Calculated properties

rVV10 gives monoclinic BiInTe3 [P21/m, monoclinic] a calculated Eg of 0.00 eV. HSE06 gives a monoclinic K2S2O5(010) slab [P21/m, monoclinic] (9.2 Å thick film) a calculated Eg of 4.50 eV. HSE12 predicts that an AlB2-type YB2(10-11) slab (20.5 Å thick film) has a calculated Eg of 0.00 eV. Measurements on bulk YB2 (P6/mmm) find a band gap of 0 eV (metallic, no gap). PBEsol predicts that orthorhombic RuWO5 [Pmma, orthorhombic] has a calculated Eg of 0.00 eV. vdW-DF2 gives a hexagonal ScZrIn(10-10) slab [P63/mmc, hexagonal] (8.6 Å thick film) a calculated Eg of 0.00 eV. HISS predicts that hexagonal IrGa2 [P-62m, hexagonal] has a calculated Eg of 0.00 eV. r2SCAN gives a hexagonal PtPd3(11-20) slab [P-6m2, hexagonal] (4.1 Å thick film) a calculated Eg of 0.00 eV. PBEsol gives a (100) film of BaCuSF (about 8 Å thick) a calculated Eg of 1.73 eV. HSEsol+SOC gives rhombohedral BaRhCu2 [R3m, rhombohedral] a calculated Eg of 0.00 eV. HSE12s predicts that an orthorhombic Ba2Si(001) slab [Pnma, orthorhombic] (14.9 Å thick film) has a calculated Eg of 0.24 eV. LDA+SOC predicts that a tetragonal Y2TeSe(110) slab [P4mm, tetragonal] (5.8 Å thick film) has a calculated Eg of 0.00 eV. HSE06 gives an orthorhombic ThCrS3(100) slab [Pnma, orthorhombic] (14.2 Å thick film) (remark: not the ground state; doubtful) a calculated Eg of 0.40 eV.